Relaxed structures from a DFT study of SiH3CH3 adsorbed on Si-terminated Mo3Si(110) precovered with 7.4 CH3 per nm²

They can include metastable forms and reference structures, such as a clean host or a free molecule. Learned potentials proposed many of the starting structures, and made any amorphous part.

A slab (C11H36Mo48Si25), relaxed in rev-vdW-DF2 with the first 32 atoms held:
120
Lattice="11.9807 0 0 -3.9936 11.2955 0 0 0 27.5" pbc="T T F"
Si 5.99 0 6
Si 9.984 1.412 6
Si 1.997 2.824 6
Si 5.99 4.236 6
Si -1.997 5.648 6
Si 1.997 7.06 6
Si 5.99 8.472 6
Si -1.997 9.884 6
Mo 0.499 0.706 6.865
Mo 3.494 0.706 6.865
Mo -0.499 3.53 6.865
Mo 8.486 3.53 6.865
Mo 4.493 6.354 6.865
Mo 7.488 6.354 6.865
Mo 0.499 9.178 6.865
Mo 3.494 9.178 6.865
Mo 7.987 0.706 7.729
Mo 5.99 2.118 7.729
Mo 3.994 3.53 7.729
Mo 1.997 4.942 7.729
Mo 0 6.354 7.729
Mo -1.997 7.766 7.729
Mo 7.987 9.178 7.729
Mo 5.99 10.589 7.729
Mo 1.498 2.118 8.594
Mo 10.483 2.118 8.594
Mo 6.489 4.942 8.594
Mo 9.485 4.942 8.594
Mo 2.496 7.766 8.594
Mo 5.491 7.766 8.594
Mo -1.498 10.589 8.594
Mo 1.498 10.589 8.594
Si 11.966 0 9.435
Si 3.998 1.423 9.424
Si 7.99 2.829 9.431
Si 0.013 4.244 9.428
Si 4 5.628 9.429
Si 7.974 7.072 9.427
Si -0.003 8.459 9.416
Si 4.01 9.901 9.428
Mo 9.464 0.685 10.339
Mo 6.544 0.773 10.289
Mo -1.449 6.396 10.321
Mo -2.565 9.144 10.319
Mo 5.457 3.437 10.376
Mo 2.529 3.569 10.366
Mo 1.458 6.275 10.372
Mo 6.513 9.279 10.378
Mo 1.981 0.708 11.144
Mo 0.006 2.135 11.132
Mo 10.002 3.562 11.137
Mo 7.988 4.931 11.107
Mo 6 6.344 11.103
Mo 4.009 7.756 11.091
Mo 2.002 9.162 11.074
Mo -0.032 10.595 11.083
Mo -0.451 7.843 11.945
Mo 3.545 5.012 11.996
Mo 8.439 7.706 11.961
Mo 7.568 2.168 12.142
Mo 4.416 10.497 12.107
Mo 4.369 1.938 12.152
Mo 0.391 4.855 12.182
Mo 7.615 10.769 12.186
Si 1.911 11.212 12.621
Si 6.059 4.225 12.785
Si 9.951 5.689 12.808
Si 2.059 7.126 12.766
Si 5.945 8.451 12.797
Si -1.991 9.841 12.812
Si 10.054 1.505 12.867
Si 1.967 2.8 12.885
H 7.268 2.141 13.936
H 4.441 10.214 13.876
Si 7.726 0.49 14.109
H 2.09 11.258 14.266
C 4.5 1.944 14.382
C 0.529 5.195 14.401
C 7.589 10.63 14.417
H 10.714 3.129 14.55
C 5.881 4.653 14.641
C 9.337 5.769 14.625
C 2.289 7.628 14.601
H 2.961 8.499 14.587
H -0.268 9.526 14.614
C -1.347 9.749 14.623
H 0.252 0.164 14.735
H 3.945 1.034 14.665
C 10.139 2.204 14.673
C 1.607 2.381 14.719
H 8.561 6.547 14.715
C 5.89 8.067 14.675
H 5.511 1.848 14.797
H -0.131 4.417 14.814
H 1.52 5.037 14.84
H 0.145 6.153 14.766
H 5.122 7.299 14.828
H 7.999 9.707 14.842
H 1.968 1.37 14.934
H 0.534 2.417 14.904
H 4.03 2.794 14.881
H 8.887 4.81 14.921
H 4.852 4.954 14.901
H 6.547 5.496 14.85
H 6.601 10.786 14.866
H 9.167 2.516 15.076
H 6.848 7.683 15.053
H 1.34 7.918 15.075
H 2.744 6.832 15.209
H -1.866 8.956 15.18
H -1.491 10.698 15.162
H 6.16 3.805 15.28
H -1.835 6.022 15.324
H 5.627 8.956 15.262
H 10.642 1.558 15.404
H 2.096 3.073 15.417
C 7.939 0.383 15.978
H 8.994 0.274 16.261
H 3.395 10.789 16.322
H 7.52 1.267 16.48

A slab (C11H36Mo48Si25), relaxed in rev-vdW-DF2 with the first 32 atoms held:
120
Lattice="11.9807 0 0 -3.9936 11.2955 0 0 0 27.5" pbc="T T F"
Si 5.99 0 6
Si 9.984 1.412 6
Si 1.997 2.824 6
Si 5.99 4.236 6
Si -1.997 5.648 6
Si 1.997 7.06 6
Si 5.99 8.472 6
Si -1.997 9.884 6
Mo 0.499 0.706 6.865
Mo 3.494 0.706 6.865
Mo -0.499 3.53 6.865
Mo 8.486 3.53 6.865
Mo 4.493 6.354 6.865
Mo 7.488 6.354 6.865
Mo 0.499 9.178 6.865
Mo 3.494 9.178 6.865
Mo 7.987 0.706 7.729
Mo 5.99 2.118 7.729
Mo 3.994 3.53 7.729
Mo 1.997 4.942 7.729
Mo 0 6.354 7.729
Mo -1.997 7.766 7.729
Mo 7.987 9.178 7.729
Mo 5.99 10.589 7.729
Mo 1.498 2.118 8.594
Mo 10.483 2.118 8.594
Mo 6.489 4.942 8.594
Mo 9.485 4.942 8.594
Mo 2.496 7.766 8.594
Mo 5.491 7.766 8.594
Mo -1.498 10.589 8.594
Mo 1.498 10.589 8.594
Si 11.96 0.008 9.43
Si 3.991 1.409 9.423
Si 7.989 2.828 9.423
Si 0.021 4.228 9.43
Si 3.994 5.637 9.434
Si 7.979 7.071 9.426
Si 0.008 8.46 9.425
Si 3.994 9.894 9.434
Mo 6.551 0.763 10.329
Mo 5.43 3.474 10.33
Mo 1.497 6.288 10.343
Mo -1.444 6.407 10.308
Mo -2.55 9.124 10.308
Mo 6.49 9.244 10.344
Mo 9.402 0.648 10.396
Mo 2.579 3.588 10.397
Mo 1.99 0.69 11.121
Mo 0 2.118 11.104
Mo 9.991 3.546 11.121
Mo 8.012 4.97 11.083
Mo 5.981 6.348 11.125
Mo 2.006 9.182 11.123
Mo -0.026 10.561 11.082
Mo 3.994 7.766 11.179
Mo 4.38 1.984 12.006
Mo 7.6 2.252 12.006
Mo 0.445 4.893 11.982
Mo 8.463 7.696 11.97
Mo -0.476 7.837 11.969
Mo 7.542 10.638 11.982
Mo 3.636 5.129 12.227
Mo 4.352 10.404 12.226
Si 5.965 0.006 12.697
Si 6.015 4.226 12.704
Si 10.005 1.454 12.794
Si 1.977 2.781 12.794
Si -1.973 5.685 12.82
Si 1.951 7.062 12.846
Si 6.035 8.47 12.847
Si -2.02 9.847 12.821
H 4.419 1.505 14.178
H 7.555 2.734 14.19
C 5.163 0.661 14.311
C 6.819 3.584 14.325
C 3.678 5.061 14.453
C 4.305 10.478 14.455
C 10.32 1.565 14.68
C 1.658 2.679 14.679
C 9.882 5.441 14.722
H 4.294 5.938 14.718
H 6.791 6.973 14.725
C 1.745 7.612 14.676
C 6.24 7.925 14.679
H 1.191 8.562 14.72
H 3.683 9.608 14.727
C -1.889 10.096 14.721
H 7.417 4.387 14.776
H 0.583 11.156 14.783
H 7.825 0.074 14.887
H 1.104 1.749 14.866
H 10.881 2.491 14.864
H 4.156 4.178 14.898
H 2.702 5.181 14.938
H 5.28 10.357 14.943
H 10.918 0.716 15.049
H 5.91 1.044 15.017
H 6.076 3.22 15.048
H 1.05 3.524 15.04
H 9.657 4.399 14.99
H -1.658 11.138 14.986
H 9.105 6.098 15.147
H -1.114 9.438 15.148
H -1.138 5.722 15.184
H 1.185 6.854 15.246
H 2.721 7.756 15.164
H 5.263 7.784 15.167
H 6.801 8.682 15.246
H -2.849 9.822 15.186
H 9.382 1.591 15.252
H 2.594 2.666 15.255
H 7.327 1.207 16.927
H 4.543 2.627 16.911
H 4.547 0.392 17.833
C 7.001 1.712 17.848
H 7.422 2.728 17.849
Si 5.127 1.761 17.981
H 7.434 1.163 18.696
H 4.709 2.316 19.302

A slab (C11H36Mo48Si25), relaxed in rev-vdW-DF2 with the first 32 atoms held:
120
Lattice="11.9807 0 0 -3.9936 11.2955 0 0 0 27.5" pbc="T T F"
Si 5.99 0 6
Si 9.984 1.412 6
Si 1.997 2.824 6
Si 5.99 4.236 6
Si -1.997 5.648 6
Si 1.997 7.06 6
Si 5.99 8.472 6
Si -1.997 9.884 6
Mo 0.499 0.706 6.865
Mo 3.494 0.706 6.865
Mo -0.499 3.53 6.865
Mo 8.486 3.53 6.865
Mo 4.493 6.354 6.865
Mo 7.488 6.354 6.865
Mo 0.499 9.178 6.865
Mo 3.494 9.178 6.865
Mo 7.987 0.706 7.729
Mo 5.99 2.118 7.729
Mo 3.994 3.53 7.729
Mo 1.997 4.942 7.729
Mo 0 6.354 7.729
Mo -1.997 7.766 7.729
Mo 7.987 9.178 7.729
Mo 5.99 10.589 7.729
Mo 1.498 2.118 8.594
Mo 10.483 2.118 8.594
Mo 6.489 4.942 8.594
Mo 9.485 4.942 8.594
Mo 2.496 7.766 8.594
Mo 5.491 7.766 8.594
Mo -1.498 10.589 8.594
Mo 1.498 10.589 8.594
Si 4.026 1.399 9.412
Si 7.969 2.809 9.427
Si 0.009 4.252 9.409
Si 4.009 5.633 9.43
Si 7.982 7.08 9.422
Si -0.015 8.494 9.437
Si 3.982 9.886 9.437
Si 7.982 11.273 9.443
Mo 9.439 0.624 10.285
Mo 2.562 3.57 10.319
Mo 1.463 6.308 10.31
Mo -1.493 6.435 10.321
Mo 6.557 0.772 10.432
Mo 5.467 3.429 10.389
Mo -2.579 9.133 10.384
Mo 6.512 9.232 10.362
Mo 2.022 0.729 11.129
Mo 0.028 2.125 11.059
Mo 9.985 3.56 11.079
Mo 7.991 4.951 11.142
Mo 5.989 6.363 11.082
Mo 3.979 7.77 11.111
Mo 2.014 9.176 11.125
Mo 0.02 10.601 11.129
Mo 0.446 4.881 11.935
Mo 3.486 5.033 11.982
Mo -0.436 7.816 11.963
Mo 4.32 1.93 12.164
Mo 7.679 2.33 12.198
Mo 8.343 7.581 12.166
Mo 4.522 10.504 12.168
Mo 7.554 10.739 12.161
Si 10.025 1.474 12.548
Si 5.986 4.282 12.745
Si 1.952 2.865 12.806
Si -1.95 5.659 12.821
Si 1.949 7.023 12.832
Si 5.908 8.344 12.846
Si -2.003 9.918 12.785
Si 2.015 11.181 12.845
H 7.935 10.733 13.904
H 4.601 10.767 14.025
C 4.235 1.965 14.364
C 7.687 2.323 14.399
H 4.543 7.037 14.368
C 8.373 7.596 14.393
Si 6.239 10.899 14.357
C 5.556 4.729 14.547
H 3.53 1.15 14.584
C 1.304 2.753 14.606
H 0.25 3.052 14.626
H 7.802 6.688 14.65
C 5.173 7.908 14.572
C -1.571 9.88 14.646
H 8.296 3.196 14.686
H -1.401 4.089 14.693
H 4.502 5.043 14.655
C 10.159 5.102 14.653
C 1.772 7.157 14.745
C 2.006 10.73 14.708
H 8.134 1.433 14.845
H 3.84 2.866 14.84
H 6.187 5.575 14.842
H -2.616 7.495 14.846
H 2.467 9.74 14.796
H 5.178 1.716 14.857
H 6.701 2.445 14.851
H 7.875 8.45 14.867
H 4.521 8.711 14.935
H -0.849 9.084 14.887
H -1.11 10.841 14.912
H 1.371 1.716 14.97
H 0.904 7.784 15.004
H 9.179 5.091 15.15
H 1.58 6.142 15.129
H 0.982 10.677 15.096
H 5.72 3.899 15.242
H -1.156 5.774 15.216
H 6.574 0.143 15.318
H 10.256 2.03 15.323
H 1.864 3.407 15.291
H 2.654 7.564 15.255
H -2.465 9.736 15.266
H 6.399 9.767 15.313
H 5.903 7.663 15.353
C 10.35 0.991 15.654
H 11.356 0.857 16.088
H 9.613 0.805 16.45

A slab (C11H36Mo48Si25), relaxed in rev-vdW-DF2 with the first 32 atoms held:
120
Lattice="11.9807 0 0 -3.9936 11.2955 0 0 0 27.5" pbc="T T F"
Si 5.99 0 6
Si 9.984 1.412 6
Si 1.997 2.824 6
Si 5.99 4.236 6
Si -1.997 5.648 6
Si 1.997 7.06 6
Si 5.99 8.472 6
Si -1.997 9.884 6
Mo 0.499 0.706 6.865
Mo 3.494 0.706 6.865
Mo -0.499 3.53 6.865
Mo 8.486 3.53 6.865
Mo 4.493 6.354 6.865
Mo 7.488 6.354 6.865
Mo 0.499 9.178 6.865
Mo 3.494 9.178 6.865
Mo 7.987 0.706 7.729
Mo 5.99 2.118 7.729
Mo 3.994 3.53 7.729
Mo 1.997 4.942 7.729
Mo 0 6.354 7.729
Mo -1.997 7.766 7.729
Mo 7.987 9.178 7.729
Mo 5.99 10.589 7.729
Mo 1.498 2.118 8.594
Mo 10.483 2.118 8.594
Mo 6.489 4.942 8.594
Mo 9.485 4.942 8.594
Mo 2.496 7.766 8.594
Mo 5.491 7.766 8.594
Mo -1.498 10.589 8.594
Mo 1.498 10.589 8.594
Si 11.96 0.009 9.43
Si 3.991 1.409 9.423
Si 7.989 2.827 9.422
Si 0.021 4.228 9.43
Si 3.994 5.637 9.435
Si 7.978 7.071 9.425
Si 0.009 8.46 9.426
Si 3.993 9.894 9.434
Mo 6.55 0.762 10.329
Mo 5.43 3.473 10.33
Mo 1.498 6.287 10.344
Mo -1.444 6.408 10.308
Mo -2.55 9.124 10.308
Mo 6.49 9.244 10.341
Mo 9.401 0.648 10.395
Mo 2.58 3.588 10.397
Mo 1.99 0.69 11.121
Mo 0 2.118 11.104
Mo 9.991 3.546 11.121
Mo 8.013 4.969 11.082
Mo 5.981 6.348 11.125
Mo 2.006 9.183 11.125
Mo -0.026 10.562 11.084
Mo 3.993 7.765 11.178
Mo 4.38 1.985 12.007
Mo 7.6 2.252 12.007
Mo 0.445 4.893 11.982
Mo 8.463 7.694 11.969
Mo -0.476 7.837 11.97
Mo 7.542 10.64 11.979
Mo 3.639 5.128 12.229
Mo 4.349 10.405 12.226
Si 5.966 0.01 12.705
Si 6.018 4.225 12.704
Si 10.004 1.454 12.793
Si 1.976 2.781 12.794
Si -1.972 5.684 12.819
Si 1.952 7.06 12.846
Si 6.034 8.473 12.839
Si -2.022 9.846 12.819
H 4.421 1.495 14.191
H 7.556 2.697 14.167
C 5.158 0.647 14.326
C 6.832 3.559 14.31
C 3.685 5.06 14.457
C 4.307 10.473 14.454
C 10.325 1.558 14.678
C 1.661 2.677 14.68
C 9.872 5.442 14.719
H 4.298 5.939 14.723
H 6.83 7.001 14.715
C 1.736 7.604 14.677
C 6.245 7.933 14.668
H 1.163 8.543 14.723
H 3.695 9.595 14.721
C -1.922 10.105 14.721
H 7.445 4.349 14.764
H 0.569 11.135 14.773
H 7.822 0.06 14.899
H 1.111 1.746 14.868
H 10.885 2.483 14.864
H 4.167 4.178 14.902
H 2.708 5.176 14.941
H 5.285 10.356 14.937
H 10.927 0.709 15.041
H 6.094 3.198 15.04
H 1.054 3.522 15.042
H 9.713 4.389 14.992
H -1.634 11.133 14.984
H 5.896 1.012 15.053
H 9.043 6.044 15.127
H -1.179 5.793 15.194
H 1.192 6.834 15.246
H 2.709 7.767 15.166
H 5.273 7.755 15.152
H 6.774 8.711 15.239
H -1.202 9.403 15.174
H -2.911 9.899 15.163
H 9.388 1.578 15.254
H 2.6 2.666 15.252
H 8.57 7.943 16.884
H 6.873 5.375 16.957
C 8.553 7.412 17.846
H 9.441 6.766 17.892
Si 6.981 6.4 18.039
H 5.771 7.273 17.978
H 8.634 8.16 18.648
H 6.983 5.687 19.351

A slab (C11H36Mo48Si25), relaxed in rev-vdW-DF2 with the first 32 atoms held:
120
Lattice="11.9807 0 0 -3.9936 11.2955 0 0 0 27.5" pbc="T T F"
Si 5.99 0 6
Si 9.984 1.412 6
Si 1.997 2.824 6
Si 5.99 4.236 6
Si -1.997 5.648 6
Si 1.997 7.06 6
Si 5.99 8.472 6
Si -1.997 9.884 6
Mo 0.499 0.706 6.865
Mo 3.494 0.706 6.865
Mo -0.499 3.53 6.865
Mo 8.486 3.53 6.865
Mo 4.493 6.354 6.865
Mo 7.488 6.354 6.865
Mo 0.499 9.178 6.865
Mo 3.494 9.178 6.865
Mo 7.987 0.706 7.729
Mo 5.99 2.118 7.729
Mo 3.994 3.53 7.729
Mo 1.997 4.942 7.729
Mo 0 6.354 7.729
Mo -1.997 7.766 7.729
Mo 7.987 9.178 7.729
Mo 5.99 10.589 7.729
Mo 1.498 2.118 8.594
Mo 10.483 2.118 8.594
Mo 6.489 4.942 8.594
Mo 9.485 4.942 8.594
Mo 2.496 7.766 8.594
Mo 5.491 7.766 8.594
Mo -1.498 10.589 8.594
Mo 1.498 10.589 8.594
Si 11.96 0.008 9.43
Si 3.992 1.409 9.423
Si 7.989 2.827 9.423
Si 0.021 4.228 9.43
Si 3.994 5.638 9.434
Si 7.978 7.071 9.426
Si 0.009 8.46 9.426
Si 3.993 9.894 9.434
Mo 6.551 0.762 10.33
Mo 5.43 3.473 10.331
Mo 1.497 6.288 10.343
Mo -1.444 6.407 10.308
Mo -2.55 9.124 10.307
Mo 6.49 9.244 10.343
Mo 9.402 0.648 10.396
Mo 2.579 3.589 10.395
Mo 1.99 0.69 11.12
Mo -0.001 2.118 11.103
Mo 9.99 3.546 11.121
Mo 8.012 4.969 11.084
Mo 5.981 6.348 11.125
Mo 2.007 9.183 11.124
Mo -0.025 10.562 11.083
Mo 3.994 7.766 11.179
Mo 4.381 1.985 12.007
Mo 7.6 2.251 12.007
Mo 0.444 4.894 11.981
Mo 8.463 7.695 11.969
Mo -0.476 7.837 11.969
Mo 7.542 10.638 11.981
Mo 3.637 5.13 12.227
Mo 4.352 10.404 12.227
Si 5.967 0.009 12.704
Si 6.014 4.224 12.706
Si 10.005 1.454 12.794
Si 1.975 2.783 12.788
Si -1.973 5.685 12.82
Si 1.951 7.062 12.845
Si 6.036 8.47 12.846
Si -2.021 9.845 12.818
H 4.427 1.496 14.193
H 7.557 2.729 14.185
C 5.166 0.648 14.326
C 6.822 3.579 14.324
C 3.678 5.064 14.453
C 4.31 10.475 14.455
C 10.328 1.56 14.679
C 1.663 2.682 14.674
C 9.886 5.442 14.722
H 4.289 5.946 14.717
H 6.796 6.971 14.721
C 1.736 7.608 14.675
C 6.245 7.923 14.677
H 1.167 8.549 14.719
H 3.692 9.6 14.722
C -1.903 10.109 14.717
H 7.421 4.381 14.775
H 0.578 11.138 14.779
H 7.829 0.065 14.898
H 1.115 1.75 14.865
H 10.884 2.489 14.863
H 4.162 4.186 14.9
H 2.702 5.179 14.938
H 5.287 10.352 14.938
H 10.933 0.713 15.04
H 5.905 1.018 15.048
H 6.083 3.211 15.049
H 1.058 3.526 15.043
H 9.66 4.401 14.991
H -1.634 11.145 14.966
H 9.111 6.099 15.149
H 2.609 2.674 15.232
H -1.133 5.722 15.181
H 1.19 6.842 15.246
H 2.71 7.77 15.163
H 5.269 7.781 15.167
H 6.808 8.679 15.244
H -1.157 9.429 15.161
H -2.877 9.88 15.178
H 9.392 1.577 15.255
H 4.639 2.5 16.901
H 2.019 0.91 17.261
H 2.895 3.725 18.042
H 3.316 0.044 18.117
C 2.689 0.947 18.132
Si 3.745 2.499 18.1
H 2.069 0.917 19.039
H 4.61 2.575 19.315

A slab (C11H36Mo48Si25), relaxed in rev-vdW-DF2 with the first 32 atoms held:
120
Lattice="11.9807 0 0 -3.9936 11.2955 0 0 0 27.5" pbc="T T F"
Si 5.99 0 6
Si 9.984 1.412 6
Si 1.997 2.824 6
Si 5.99 4.236 6
Si -1.997 5.648 6
Si 1.997 7.06 6
Si 5.99 8.472 6
Si -1.997 9.884 6
Mo 0.499 0.706 6.865
Mo 3.494 0.706 6.865
Mo -0.499 3.53 6.865
Mo 8.486 3.53 6.865
Mo 4.493 6.354 6.865
Mo 7.488 6.354 6.865
Mo 0.499 9.178 6.865
Mo 3.494 9.178 6.865
Mo 7.987 0.706 7.729
Mo 5.99 2.118 7.729
Mo 3.994 3.53 7.729
Mo 1.997 4.942 7.729
Mo 0 6.354 7.729
Mo -1.997 7.766 7.729
Mo 7.987 9.178 7.729
Mo 5.99 10.589 7.729
Mo 1.498 2.118 8.594
Mo 10.483 2.118 8.594
Mo 6.489 4.942 8.594
Mo 9.485 4.942 8.594
Mo 2.496 7.766 8.594
Mo 5.491 7.766 8.594
Mo -1.498 10.589 8.594
Mo 1.498 10.589 8.594
Si 3.969 1.419 9.433
Si 7.976 2.809 9.413
Si 0.018 4.245 9.438
Si 3.977 5.644 9.423
Si 7.99 7.081 9.426
Si -0.012 8.48 9.435
Si 4.013 9.873 9.437
Si -3.974 11.27 9.413
Mo 9.47 0.636 10.325
Mo 6.526 0.751 10.312
Mo 5.422 3.495 10.321
Mo 1.466 6.322 10.334
Mo -1.447 6.419 10.29
Mo 2.517 3.619 10.377
Mo -2.543 9.1 10.422
Mo 6.569 9.238 10.391
Mo 1.993 0.684 11.127
Mo -0.012 2.088 11.122
Mo 9.984 3.505 11.064
Mo 7.955 4.93 11.083
Mo 5.978 6.348 11.141
Mo 3.977 7.76 11.096
Mo 1.988 9.188 11.126
Mo 0.011 10.582 11.124
Mo 7.528 2.179 11.946
Mo 4.471 2.04 11.962
Mo 4.411 10.579 11.994
Mo 0.417 4.829 12.118
Mo -0.426 7.775 12.131
Mo 3.622 5.126 12.167
Mo 8.334 7.523 12.171
Mo 7.596 10.815 12.167
Si 9.897 5.542 12.62
Si 6.005 0.048 12.838
Si 9.938 1.464 12.823
Si 1.956 2.82 12.781
Si 5.999 4.187 12.825
Si 5.956 8.457 12.752
Si -1.886 9.905 12.836
Si 2.061 7.143 12.86
H 0.446 4.477 13.873
H -0.78 7.666 13.936
Si -0.263 6.079 14.13
H -1.888 5.58 14.285
C 3.62 5.049 14.399
C 8.343 7.457 14.386
C 7.515 10.861 14.369
C 5.339 8.699 14.54
H 2.768 8.769 14.527
H 0.082 0.485 14.607
C 9.912 2.163 14.614
C 2.131 2.395 14.636
H 9.325 3.092 14.625
H 7.683 6.612 14.642
H 4.674 9.579 14.633
C 6.585 4.235 14.655
H 7.683 4.236 14.689
H 4.255 5.903 14.688
C 2.161 7.867 14.655
C -1.484 10.043 14.706
C 5.826 0.123 14.754
H 4.06 4.151 14.845
H 4.757 7.811 14.814
H -0.396 9.943 14.803
H 6.533 10.951 14.842
H 1.391 1.621 14.88
H 3.127 1.991 14.874
H 10.937 2.404 14.938
H 2.633 5.192 14.854
H 9.317 7.266 14.861
H 7.932 8.347 14.868
H 8.043 10.034 14.854
H 4.969 0.757 15.033
H 1.186 8.199 15.035
H -1.782 11.018 15.111
H 6.738 0.592 15.156
H 6.221 3.349 15.197
H 6.224 5.131 15.18
H 1.701 10.439 15.232
H 9.468 1.462 15.336
H 1.949 3.268 15.274
H 6.157 8.829 15.256
H -1.965 9.252 15.296
H 2.639 7.224 15.404
C 0.004 5.976 15.991
H 1.067 5.885 16.249
H -0.521 5.076 16.345
H -0.418 6.853 16.501

A slab (C10H30Mo48Si24), relaxed in rev-vdW-DF2 with the first 32 atoms held:
112
Lattice="11.9807 0 0 -3.9936 11.2955 0 0 0 27.5" pbc="T T F"
Si 5.99 0 6
Si 9.984 1.412 6
Si 1.997 2.824 6
Si 5.99 4.236 6
Si -1.997 5.648 6
Si 1.997 7.06 6
Si 5.99 8.472 6
Si -1.997 9.884 6
Mo 0.499 0.706 6.865
Mo 3.494 0.706 6.865
Mo -0.499 3.53 6.865
Mo 8.486 3.53 6.865
Mo 4.493 6.354 6.865
Mo 7.488 6.354 6.865
Mo 0.499 9.178 6.865
Mo 3.494 9.178 6.865
Mo 7.987 0.706 7.729
Mo 5.99 2.118 7.729
Mo 3.994 3.53 7.729
Mo 1.997 4.942 7.729
Mo 0 6.354 7.729
Mo -1.997 7.766 7.729
Mo 7.987 9.178 7.729
Mo 5.99 10.589 7.729
Mo 1.498 2.118 8.594
Mo 10.483 2.118 8.594
Mo 6.489 4.942 8.594
Mo 9.485 4.942 8.594
Mo 2.496 7.766 8.594
Mo 5.491 7.766 8.594
Mo -1.498 10.589 8.594
Mo 1.498 10.589 8.594
Si 3.978 1.419 9.435
Si 7.985 2.82 9.43
Si 0.007 4.23 9.423
Si 3.985 5.637 9.421
Si 7.978 7.083 9.43
Si -0.008 8.492 9.422
Si 4.015 9.868 9.447
Si -3.979 11.278 9.411
Mo 9.468 0.632 10.33
Mo 6.535 0.746 10.313
Mo 5.438 3.496 10.331
Mo 1.457 6.285 10.33
Mo -1.48 6.459 10.281
Mo 2.541 3.606 10.378
Mo -2.58 9.108 10.428
Mo 6.56 9.235 10.389
Mo 1.991 0.687 11.124
Mo -0.012 2.098 11.119
Mo 9.989 3.534 11.084
Mo 7.994 4.956 11.113
Mo 3.959 7.731 11.106
Mo 1.994 9.178 11.111
Mo 0.017 10.582 11.109
Mo 5.987 6.338 11.157
Mo 4.473 2.029 11.971
Mo 7.528 2.174 11.954
Mo 0.424 4.839 11.974
Mo -0.452 7.818 11.999
Mo 4.402 10.553 12.012
Mo 3.629 5.121 12.187
Mo 8.334 7.512 12.242
Mo 7.584 10.812 12.161
Si -1.901 5.666 12.641
Si 5.949 8.451 12.727
Si 6.015 0.029 12.839
Si 9.943 1.458 12.817
Si 2 2.772 12.758
Si 6.016 4.178 12.835
Si 1.967 7.044 12.784
Si -1.919 9.924 12.804
H 4.462 9.815 14.32
C 3.616 5.128 14.415
C 5.082 8.884 14.377
C 7.495 10.822 14.365
C 8.309 7.408 14.46
H 0.518 8.113 14.549
H 0.157 0.377 14.623
C 9.87 2.137 14.614
H 9.436 3.144 14.589
C 1.454 7.526 14.57
H 4.388 8.067 14.614
C 5.796 0.026 14.748
C 1.86 2.623 14.656
H 7.665 4.123 14.733
C 6.571 4.19 14.673
H 4.229 6.009 14.682
H 7.812 6.444 14.65
C -1.5 10.03 14.668
H -0.423 9.873 14.792
H 7.936 9.93 14.818
H 6.531 11.003 14.85
H 1.254 1.737 14.886
H 4.084 4.255 14.882
H 2.633 5.252 14.879
H 9.303 7.357 14.924
H 4.878 0.559 15.043
H 10.884 2.215 15.032
H 7.73 8.179 14.984
H -1.735 11.041 15.031
H 2.846 2.506 15.129
H 1.369 3.503 15.098
H 2.217 8.147 15.064
H 6.655 0.555 15.19
H 6.142 3.322 15.198
H 6.247 5.102 15.194
H 1.258 6.635 15.182
H 5.787 9.037 15.204
H 1.762 10.307 15.169
H 9.263 1.503 15.278
H -2.041 9.301 15.284
